Calculated properties

| Compound | Symmetry | System | Method | Result |
|---|---|---|---|---|
| tricopper silicide | Pmmn | - | r2SCAN meta-GGA | mean atomic volume 11.6 Å³ per atom |
| Mn5Zn6Ge3N14 | P3 | - | r2SCAN meta-GGA | net magnetic moment μ 0.00 μB per atom |
| LiCu2Bi7Sb2 | R3m | - | r2SCAN+rVV10 | mean atomic volume 29.0 Å³ per atom |
| magnesium cadmium oxide Mg11CdO12 | P-3m1 | temperature: 300 | r2SCAN meta-GGA | κL along the highest-κ direction at 300 K (r2SCAN, BTE) 22.47 W/(m·K); direction-averaged phonon thermal conductivity of the isotopically pure crystal at 300 K from the Boltzmann transport equation with r2SCAN 19.83 W/(m·K); Γ_4ph/Γ_total of heat-carrying phonons at 300 K (r2SCAN, BTE) 9.0 %; Λ at κ_cum/κL = 0.5 (r2SCAN phonon BTE, 300 K) 14.4 nm; a-axis lattice thermal conductivity at 300 K (r2SCAN, phonon BTE) 22.47 W/(m·K); phonon thermal conductivity along b at 300 K from r²SCAN Boltzmann transport calculations 22.47 W/(m·K) |